Simulation summary

We ran hybrid DFT (HSE06) on Mg2SnCdSe4 (C2/m) (+0.75% isotropic strain within the (010) plane) and found that its calculated band gap is 0.8 eV. When Ti3V2N4 (C2/m) (under 16 GPa) is calculated with DFT-PBEsol, the density of states within about 0.2 eV of the Fermi level is 0.262 states/eV per atom. We ran DFT (r2SCAN) on Pt3PdCo4 (P4mm) and found that its volume is 13 Å³/atom. We ran hybrid DFT (HSE06) on Ni5In2Bi (I4/mmm) (remark: doubtful: it includes the strain energy of another functional's geometry) and found that its formation energy is 0.0 eV/atom. When Zr4HfVN6 (C2/m) is calculated with DFT (r2SCAN), the density of states within about 0.4 eV of the Fermi level is 0.362 states/eV per atom, the shear modulus (Hill average) is 85.34 GPa, the Young's modulus (Hill average) is 217.1 GPa, the Poisson's ratio (Hill average) is 0.272, the longitudinal speed of sound in a polycrystal is 6.142 km/s and the transverse speed of sound in a polycrystal is 3.439 km/s. When In7Te (Fm-3m) (-0.8% uniaxial strain along [111]) is calculated with PET-OMat-S (machine-learned potential), the energy relative to the unstrained cell is 0.155 meV/atom and the uniaxial stress, positive in tension is -0.214 GPa. When NiTlSe (C2/m) is calculated with PBEsol+DMFT, the largest lasting moment of a d shell in the paramagnet is 0.086 μB, the largest instantaneous moment of a d shell is 0.997 μB and the mass enhancement of the quasiparticles is 1.269. When Tl2Rb2TeSe (C2/c) (in the unit cell of Cs2Rb2TeSe) is calculated with hybrid DFT (HSE06), the calculated band gap is 1.3 eV. We ran optB88-vdW on Au3PdIn2 (P3m1) (remark: doubtful: it includes the strain energy of another functional's geometry) and found that its formation energy is 0.0 eV/atom. When SrNiCoSn2 (P4/nmm) (+0.5% isotropic strain within the (001) plane) is calculated with DFT-PBEsol, the density of states within about 0.2 eV of the Fermi level is 0.859 states/eV per atom, the energy relative to the unstrained cell is 0.185 meV/atom and the mean in-plane stress, positive in tension is 0.428 GPa. We ran hybrid DFT (HSE06) on Ru2NiGeSi2 (P4/mmm) and found that its bulk modulus is 243 GPa. When Mn2Mo3Pt2Ni3 (P4/mmm) is calculated with PET-OMat-S (machine-learned potential), the shear modulus (Hill average) is 84.82 GPa, the Young's modulus (Hill average) is 222.4 GPa, the elastic constant C11 is 320.9 GPa, the elastic constant C12 is 62.76 GPa, the elastic constant C13 is 182.8 GPa and the elastic constant C33 is 315.3 GPa. We ran mBEEF on Sr3ZnS4 (P4/mmm) and found that its formation energy is -1.8 eV/atom. We ran hybrid DFT (HSE06) on SrAgAs (Immm) (remark: doubtful: the gap is so narrow that the bands may be inverted) and found that its hole mass (harmonic mean over directions) is 0.172 m_e. When Au2Al2S3Te (C2) is calculated with N12-SX, the calculated band gap is 2.4 eV. When TiFeIr6 (P-6m2) is calculated with DFT-PBEsol (remark: not the ground state), the elastic constant C13 is 185.0 GPa, the elastic constant C33 is 595.8 GPa, the elastic constant C44 is 131.4 GPa, the largest spin moment on one atom is 2.060 μB, the Poisson's ratio (Hill average) is 0.275 and the longitudinal speed of sound in a polycrystal is 5.296 km/s. We ran rev-vdW-DF2 on ZrNb3Se8 (R-3m) (-2.4% isotropic strain within the (0001) plane) and found that its density of states within about 0.4 eV of the Fermi level is 0.515 states/eV per atom, its energy relative to the unstrained cell is 12.77 meV/atom and its mean in-plane stress, positive in tension is -3.731 GPa. We ran PBEsol+SOC on Cr2FePt9 (P4/mmm) and found that its net magnetic moment is 0.8 μB/atom. When Fe2PtPd (Pmmm) is calculated with PET-OMat-S (machine-learned potential), the bulk modulus is 43 GPa. When TaWIr6 (P-6m2) (-1% isotropic strain within the (0001) plane) is calculated with DFT (r2SCAN), the density of states within about 0.2 eV of the Fermi level is 0.457 states/eV per atom, the energy relative to the unstrained cell is 7.271 meV/atom and the mean in-plane stress, positive in tension is -7.668 GPa. We ran DFT (r2SCAN) on Sr4Pd3Sn (Pmm2) and found that its volume is 30 Å³/atom. When Ga3AlAs3Sb (R3m) is calculated with hybrid DFT (HSE06), the calculated band gap is 0.7 eV. When Ba2MnZn2As2O2 (I4/mmm) (FM state) is calculated with DFT-PBEsol, the volume is 18 Å³/atom. We ran DFT-PBEsol on Sc3Se2S (Immm) and found that its calculated band gap is 0.0 eV.